crystal & space group & case & theory & remark & result \\
\hline
anatase TiO$_{2}$ & I4$_{1}$/amd, #141 & cobalt atom occupying a titanium lattice site (CoTi) & HSE06 & this charge state isn't settled & Co–O nearest-neighbour bond length for charge +5 1.74 Å; Co displacement from the ideal lattice site, charge state +5 0.31 Å; Co–O nearest-neighbour bond length for charge +3 1.74 Å; Co displacement from the ideal lattice site, charge state +3 0.27 Å; Co–O nearest-neighbour bond length for charge -2 2.02 Å; Co displacement from the ideal lattice site, charge state -2 0.02 Å \\
the reaction Hf(N(CH3)2)3(NH2)(Cp)* → Hf(N(CH3)2)2(NH2)(Cp)* + N(CH3)2* on Hf/N-terminated HfN(100) & - & - & optB88-vdW//rev-vdW-DF2 & the same calculation in rev-vdW-DF2 missed its lab check & energy barrier for the surface reaction from the adsorbed initial state 0.48 eV \\
amorphous InGaZnO$_{4}$ surface bearing 6.9 OH groups per nm² & - & reaction O-Hf(NEtMe)3* + H2O → O-Hf(NEtMe)2(OH)* + HNEtMe (co-reactant's ligand exchange; following O-H* + Hf(NEtMe)4 → O-Hf(NEtMe)3* + HNEtMe; the grafted Hf is bonded to two O of the surface), 1.16 nm² slab cell & transition-state theory on r2SCAN+rVV10 & this method missed its lab check on barriers; one patch of a glass that a learned potential made; the products lie above the transition state; the reference surface relaxed to a lower form & log10 of the surface reaction rate constant in s⁻¹, starting from the adsorbed state, at 100 °C 5.7; log10 of the surface reaction rate constant in s⁻¹, starting from the adsorbed state, at 200 °C 7.2; log10 of the surface reaction rate constant in s⁻¹, starting from the adsorbed state, at 300 °C 8.2; log10 of the surface reaction rate constant in s⁻¹, starting from the adsorbed state, at 400 °C 8.9 \\
LaF$_{3}$(0001) & - & ligand transfer F* + Al(C2H5)3 → C2H5* + AlF(C2H5)2, which hands C2H5 to a top La atom (originally bonded to 9 F), lateral cell area of 1.33 nm² & RPBE//r2SCAN+rVV10 & r2SCAN+rVV10 missed its lab check on barriers; a higher saddle may lie on the way; a lower path may exist & E$_{a}$ from the adsorbed state 1.73 eV; ΔE$_{TS}$ (relative to the separated reactants) 1.73 eV; E$_{TS}$ − E$_{products}$(ads) 0.62 eV; overall activation barrier including product desorption (maximum energy increase from any state to a subsequent one) 1.73 eV \\
diffusion of the pair of substitutional Sn and a vacancy on Si sites along the (211) twin boundary in C11b MoSi2 & - & - & RPBE & not checked against measurements; may be too low, as the bulk's cell is small & energy change on moving the defect from bulk MoSi$_{2}$ to the boundary (negative if energetically favourable) -2.07 eV \\
rearranged form of amorphous SiO2 with free OH, then modified (added HF: 5.5 per nm²) & - & recoil ejection of HF from the surface, kick along the outward normal to the group HF as a whole, which has no covalent bonds to the surface and whose F lies 2.78 Å below the highest atom, 1.45 nm² cell at 0 K, one trajectory after a recoil of 1.144 eV & r2SCAN molecular dynamics & may be off, as the trajectory didn't conserve energy well; a learned potential made the glass & Δz(HF, t = 16.3 fs) 0.530 Å; Δz(HF, t = 32.8 fs) 1.04 Å; Δz(HF, t = 49.3 fs) 1.52 Å; Δz(HF, t = 68.8 fs) 2.04 Å; Δz(HF, t = 88.3 fs) 2.52 Å; Δz(HF, t = 109.3 fs) 3.00 Å \\
the reaction Ni(CH2CHCH2)* + H* → Ni* + CH3CHCH2* on Al-terminated Ni2Al3(10-11) & - & - & r2SCAN+rVV10//rev-vdW-DF2 & the same calculation in rev-vdW-DF2 missed its lab check; the surface itself rearranges; the saddle is only one stage's, and another may be higher; DFT didn't follow the whole path & E$_{act}$ vs. separately adsorbed reactants 1.61 eV \\
C & Fd-3m & Tc on C's site, net spin 1 μB at charge 0 and 0 μB at charge -1 & DD-r2SCAN & such values missed their lab check & emission linewidth at 0 K for electron capture by the 0 charge state 0.13 eV; emission bandwidth at 0 K for hole capture by a center of charge -1 0.13 eV \\
SiH$_{3}$N(CH$_{3}$)$_{2}$(ads) → SiH$_{2}$N(CH$_{3}$)$_{2}$(ads) + H(ads) on Me-amd-precovered (1.9 nm⁻²) Ni/Si-terminated NiSi(111) & - & 1.54 nm² cell, Me-amd: N,N'-dimethylacetamidinate & r2SCAN+rVV10//rev-vdW-DF2 & the same calculation in rev-vdW-DF2 missed its lab check on clean surfaces' barriers; the layer rearranges into a higher form than its reference, and a lower one may exist; the search may have missed a lower arrangement of the layer; it binds differently on the clean surface; the clean surface's cell may differ in width; the clean surface's value is doubtful & TS energy shift, covered minus clean surface, gas-referenced 0.54 eV \\
amorphous Ga-Zn mixed oxide with a molar Ga-to-Zn ratio of 1:5 & - & Zn atom (bonded to 4 O; 1.96 Å from the defect) at an O vacancy (charge +2; the missing O was bonded to 4 Zn; nearest metals Zn at 2.0 Å, Zn at 2.2 Å, Zn at 2.6 Å, Zn at 2.9 Å and Zn at 3.3 Å) & r²SCAN & such values missed their lab check; a learned potential made the glass & QCC C_Q for Zn-67 -14.3 MHz; asymmetry η$_{Q}$ of the quadrupole coupling tensor 0.77 \\
Ge-I & - & iodine at a substitutional site (IGe), charge state +1, free-carrier scattering neglected, defect concentration 1 × 10²⁰ cm⁻³, T = 300 K, RTA & r2SCAN + T-matrix and Boltzmann transport & this method missed its lab check on dopants that give free carriers; rough, as its electronic state depends on the k-points; sensitive to a small gap between the defect's levels & frequency at which the cumulative κ$_{L}$ reaches 50% of its total 0.91 THz; Λ$_{ph}$ at 50% cumulative κ$_{ph}$ 700 nm \\
amorphous In-Ga mixed oxide with a molar In-to-Ga ratio of 3:1 & - & O atom (bonded to 4 In; 2.77 Å from the defect) (the lower in coupling of 2 such) at an O vacancy holding two H (charge +2; as one H on metal and a hydroxyl; the missing O was bonded to 3 In and 1 Ga; nearest metals In at 2.1 Å, Ga at 2.2 Å, In at 2.2 Å, In at 2.5 Å and In at 3.4 Å) & LAK on r2SCAN geometries & such values missed their lab check; a learned potential made the glass & ¹⁷O NMR quadrupolar coupling parameter C_Q -1.56 MHz \\
W & Pm$\bar{3}$n, #223 & iron diffusing interstitially & optB86b-vdW on r2SCAN geometries & not checked against measurements; activation energies built on it missed their lab check & activation energy for migration in three dimensions 0.69 eV \\
amorphous In-Ga mixed oxide with a molar In-to-Ga ratio of 2:1 & - & O atom (bonded to 2 In and 1 Ga at 1.87 to 2.20 Å), pristine structure from quench run 5 & r2SCAN with semicore states & such values missed their lab check; a learned potential made the glass & ¹⁷O NMR quadrupolar coupling parameter C_Q 4.16 MHz \\
o-HfO$_{2}$ & Pca2$_{1}$, #29 & magnesium atom occupying a hafnium lattice site (MgHf), total magnetic moment 0 μB for q = 0 and 1 μB for q = -1 & r²SCAN & one charge is never the lowest (negative U); such values missed their lab check & structural relaxation energy of the q = -1 state from the atomic positions of the q = 0 state 4.04 eV \\
bare θ-TaN(0001), ending in Ta & - & Mo atom (in F4Mo; bonded to 4 F, and to Ta of the surface) of reacted MoF6 (split into F4Mo (on Ta) and 2 × F (on Ta)), coverage = 1.12/nm2 & PBEsol ΔSCF on r2SCAN+rVV10 geometries & not checked against measurements; the surface is metastable, as it has a lower form; other products may be lower; less sure for a transition metal in a compound & Mo 3d5/2 BE shift from Mo with 6 bonded F neighbors in MoF$_{6}$ vapor (WF of the adsorbate-free surface added) -8.70 eV \\